First-principles data

Mo (110), bare, reaction [C4H7O]* + Mo(NtBu)2(NMe2)2 → NMe2* + [C4H7O]Mo(NtBu)2(NMe2)* (Mo(NtBu)2(NMe2)2 = bis(tert-butylimido)bis(dimethylamido)molybdenum) at a full inhibitor layer of butanal (bound by butanal → C4H7O* + ½ H2; 5.9 per nm²), less one molecule per cell,, 1.54 nm² periodic slab, gas held at 10 Pa; transition-state theory on optB88-vdW//r2SCAN+rVV10 (remark: not checked against measurements; from a constrained structure, not a true saddle; the final products' energy is unknown; with estimated vibrations); log10 of the site-normalised net rate (s⁻¹) at 150 °C, parallel reactions not considered: -59.4; log10 of the site-normalised net rate (s⁻¹) at 250 °C, parallel reactions not considered: -49.3; log10 of the site-normalised net rate (s⁻¹) at 350 °C, parallel reactions not considered: -42.4
amorphous Al₂O₃ surface with an OH density of 7.2 nm⁻², reaction [C2H5O]* + Ru(tmm)(CO)3 → [C2H5O]Ru(tmm)(CO)2* + CO (Ru(tmm)(CO)3 = tricarbonyl(trimethylenemethane)ruthenium) at a full inhibitor layer of ethanol (bound by EtOH + OH* → C2H5O* + H2O; 5.4 per nm²), less one molecule per cell,, 1.11 nm² periodic slab, gas held at 10 Pa; transition-state theory on r2SCAN+rVV10 (remark: not checked against measurements; a spectator ligand has slipped on or left its metal; from a constrained structure, not a true saddle; one patch of a glass that a learned potential made; the separated products may be too high; the slab has a lower form; the true top may be higher; with estimated vibrations); log10 of the site-normalised net rate (s⁻¹) at 150 °C, parallel reactions not considered: -20.7; log10 of the site-normalised net rate (s⁻¹) at 250 °C, parallel reactions not considered: -17.1; log10 of the site-normalised net rate (s⁻¹) at 350 °C, parallel reactions not considered: -14.6